Calculated properties

* ZrGeSb (P4/nmm): HSE mean density of states in a window of roughly ±0.4 eV centred on EF 0.275 states/eV per atom, maximum phonon frequency at Γ (simulation cell) 217.4 1/cm
* Hf3ZnCd2Ga6 (C2/m): HSE mean density of states in a window of roughly ±0.4 eV centred on EF 0.256 states/eV per atom, enthalpy of mixing ΔH_mix from the P4/mmm end members HfZnGa₂ and HfCdGa₂ 7.390 meV/atom
* Au₈SeF₆ (R-3): mTASK mean density of states in a window of roughly ±0.4 eV centred on EF 0.265 states/eV per atom
* Pt4Ni (I4/m): PBEsol+SOC mean density of states in a window of roughly ±0.4 eV centred on EF 1.548 states/eV per atom, maximum site-projected spin moment 0.498 μB, largest absolute orbital contribution to an atom's magnetic moment 0.035 μB
* ordered ReS₁.₂₅Se₀.₇₅ (Cm): rVV10 (remark: doubtful: the cells may differ in a second way, such as a distortion that only some of them made, so their differences needn't come from the stated change) mean density of states in a window of roughly ±0.4 eV centred on EF 0.330 states/eV per atom
* TiV₂Rh₉ (P-3m1): GGA-PBEsol mean density of states in a window of roughly ±0.4 eV centred on EF 0.704 states/eV per atom, G_VRH 167.2 GPa, Young's modulus (Voigt–Reuss–Hill average) 418.1 GPa, maximum phonon frequency at Γ (simulation cell) 278.7 1/cm, enthalpy of mixing ΔH_mix from the Pm-3m end members TiRh₃ and VRh₃ -9.088 meV/atom, ν (Hill average) 0.250
* Ba₂Pt₂ZnCd (C2/m): BEEF-vdW mean density of states in a window of roughly ±0.4 eV centred on EF 0.440 states/eV per atom, enthalpy of mixing ΔH_mix from the P63/mmc end members BaPtZn and BaPtCd -0.720 meV/atom
* Zr6Ag3Al2In (Cmmm): HSE03 mean density of states in a window of roughly ±0.4 eV centred on EF 0.682 states/eV per atom, enthalpy of mixing ΔH_mix from the P4/mmm end members Zr₂AgAl and Zr₂AgIn 9.06 meV/atom
* Mg₂CdIr₉ (Imm2): GGA-PBEsol mean density of states in a window of roughly ±0.4 eV centred on EF 0.600 states/eV per atom, G_VRH 132.7 GPa, Young's modulus (Voigt–Reuss–Hill average) 343.4 GPa, maximum phonon frequency at Γ (simulation cell) 361.7 1/cm, enthalpy of mixing ΔH_mix from the Imm2 end members MgIr₃ and CdIr₃ -6.019 meV/atom, ν (Hill average) 0.293
* Mo₂Sn₃Pb (Fmm2): HSE mean density of states in a window of roughly ±0.4 eV centred on EF 0.306 states/eV per atom, G_VRH 90.44 GPa, Young's modulus (Voigt–Reuss–Hill average) 219.8 GPa, maximum phonon frequency at Γ (simulation cell) 223.4 1/cm, enthalpy of mixing ΔH_mix from the I4/mcm end members MoSn₂ and MoPb₂ 10.01 meV/atom, ν (Hill average) 0.215
* Sc6NiRu2Ir3 (C2/m): HSE mean density of states in a window of roughly ±0.4 eV centred on EF 0.264 states/eV per atom, enthalpy of mixing ΔH_mix from the P4/mmm end members Sc₂RuIr and Sc₂NiIr -30.54 meV/atom
* Ti6NbV2Zn3 (Cmmm): AM05 mean density of states in a window of roughly ±0.4 eV centred on EF 1.329 states/eV per atom